## a shorted capacitor of polar (Pca21) Hf0.5Zr0.5O2 (001) between Ta-ended TaN(111) electrodes, 8 cation planes thick, ordered alloy, rock-salt TaN strained to fit the film, abrupt single-domain model, polarization counted from cubic fluorite, with 1/2 O removed for each outermost cation at its top interface, at the top electrode
PBEsol on r2SCAN+rVV10 geometries results
remark: the same calculation in r2SCAN+rVV10 missed its lab check; an electrode reconstructed; includes any change in the interface's bonding
n-type SBH difference between polarization states (away from minus toward the electrode): 0.59 eV

## a shorted capacitor of polar (Pca21) Hf0.5Zr0.5O2 (111) between Rh(111) electrodes, 6 cation planes thick, ordered alloy, fcc Rh strained to fit the film, abrupt single-domain model, polarization counted from cubic fluorite, with 1/2 O removed for each outermost cation at its top interface, at the top electrode
LDA on r2SCAN+rVV10 geometries results
remark: the same calculation in r2SCAN+rVV10 missed its lab check; includes any change in the interface's bonding
n-type SBH difference between polarization states (away from minus toward the electrode): -0.08 eV

## (0001)-oriented wurtzite Al<sub>0.67</sub>Sc<sub>0.33</sub>N between shorted (110)-oriented tungsten electrodes, 8 cation planes thick, ordered alloy with zigzag chains of the rarer cation, bcc W strained to fit the film, abrupt single-domain model, with 1 N added for each outermost cation at its top interface, at the top electrode
PBEsol on r2SCAN+rVV10 geometries results
remark: the same calculation in r2SCAN+rVV10 missed its lab check; an electrode reconstructed; includes any change in the interface's bonding
n-type SBH difference between polarization states (away from minus toward the electrode): 0.37 eV

## (0001)-oriented wurtzite Al<sub>0.67</sub>Sc<sub>0.33</sub>N between shorted (110)-oriented molybdenum electrodes, 8 cation planes thick, ordered alloy with zigzag chains of the rarer cation, bcc Mo strained to fit the film, abrupt single-domain model, with Al in place of all the outermost cations at its top interface, at the top electrode
TASK on r2SCAN+rVV10 geometries results
remark: the same calculation in r2SCAN+rVV10 missed its lab check; includes any change in the interface's bonding
n-type SBH difference between polarization states (away from minus toward the electrode): -0.37 eV

## zero-bias MIM junction of FE HfO<sub>2</sub>(001) (Pca2_1) with W(110) on both sides, 8 cation planes thick, bcc W strained to fit the film, abrupt single-domain model, polarization counted from cubic fluorite, with 1/2 H added for each outermost cation at its top interface, at the top electrode
RPBE on r2SCAN+rVV10 geometries results
remark: the same calculation in r2SCAN+rVV10 missed its lab check; includes any change in the interface's bonding
n-type SBH difference between polarization states (away from minus toward the electrode): -0.17 eV

## tetragonal P4mm PbZr<sub>0.5</sub>Ti<sub>0.5</sub>O<sub>3</sub>(001) ferroelectric capacitor with Pd(001) electrodes under short-circuit boundary conditions, 16 cation planes thick, ending in (Zr,Ti)O2 below and PbO above, ordered alloy, fcc Pd strained to fit the film, single domain, at the top electrode
r2SCAN+rVV10 results
remark: this method missed its lab check; sensitive to the k-mesh; sensitive to spin; an interface reacted; includes any change in the interface's bonding
n-type SBH difference between polarization states (away from minus toward the electrode): -0.29 eV
effective screening length of the electrodes: -0.016 Å

## a shorted capacitor of polar (Pca21) ZrO2 (001) between Mo(110) electrodes, 8 cation planes thick, bcc Mo strained to fit the film, abrupt single-domain model, polarization counted from cubic fluorite, with 1 O removed for each outermost cation at its top interface, at the bottom electrode
LDA on r2SCAN+rVV10 geometries results
remark: the same calculation in r2SCAN+rVV10 missed its lab check; a band edge may be pinned at the Fermi level; includes any change in the interface's bonding
n-type SBH difference between polarization states (away from minus toward the electrode): -0.09 eV

## zero-bias junction of FE Hf<sub>0.5</sub>Zr<sub>0.5</sub>O<sub>2</sub>(001) (Pca2_1) with Ti-terminated TiN(111) on both sides, 8 cation planes thick, ordered alloy, rock-salt TiN strained to fit the film, abrupt single-domain model, polarization counted from cubic fluorite, with Nb in place of the metal of the electrode's first plane at its top interface, at the bottom electrode
PBEsol on r2SCAN+rVV10 geometries results
remark: the same calculation in r2SCAN+rVV10 missed its lab check; includes any change in the interface's bonding
n-type SBH difference between polarization states (away from minus toward the electrode): 0.51 eV

## capacitor at V = 0 (film: wurtzite Al<sub>0.67</sub>Sc<sub>0.33</sub>N (0001), both electrodes: TiN (111) with Ti termination), 8 cation planes thick, ordered alloy with zigzag chains of the rarer cation, rock-salt TiN strained to fit the film, abrupt single-domain model, with 1/3 N removed and 1/3 O added for each outermost cation at its top interface, at the top electrode
PBEsol on r2SCAN+rVV10 geometries results
remark: the same calculation in r2SCAN+rVV10 missed its lab check; the electrode is strained by up to 5.6%; a band edge may be pinned at the Fermi level; includes any change in the interface's bonding
n-type SBH difference between polarization states (away from minus toward the electrode): -0.39 eV

## shorted capacitor of polar (Pca21) ZrO2 (001) on Ti-ended TiN(111) and under Mo(110), 8 cation planes thick, rock-salt TiN and bcc Mo strained to fit the film, abrupt single-domain model, polarization counted from cubic fluorite, at the top electrode
LDA on r2SCAN+rVV10 geometries results
remark: the same calculation in r2SCAN+rVV10 missed its lab check; a band edge is near the Fermi level in r2SCAN+rVV10, so carriers may spill into the film; electrons in the film probably pin an interface's barrier; includes any change in the interface's bonding
n-type SBH difference between polarization states (away from minus toward the electrode): -0.16 eV

## zero-bias junction of FE HfO<sub>2</sub>(001) (Pca2_1) with C-terminated TiC(111) on both sides, 8 cation planes thick, rock-salt TiC strained to fit the film, single domain, polarization counted from cubic fluorite
TASK on r2SCAN+rVV10 geometries results
remark: the same calculation in r2SCAN+rVV10 missed its lab check; an electrode reconstructed; an interface reacted; includes any change in the interface's bonding
n-type SBH difference between polarization states (away from minus toward the electrode): -1.28 eV

## a shorted capacitor of tetragonal (P4mm) PbTiO3 (001) between Fe(001) electrodes, 17 cation planes thick, ending in TiO2, bcc Fe strained to fit the film, abrupt single-domain model
PBEsol on r2SCAN+rVV10 geometries results
remark: the same calculation in r2SCAN+rVV10 missed its lab check; carriers spilled into the film in r2SCAN+rVV10, so barriers and fields reflect a pinned band edge, not the interface; electrons in the film probably pin an interface's barrier; includes any change in the interface's bonding
n-type SBH difference between polarization states (away from minus toward the electrode): 0.48 eV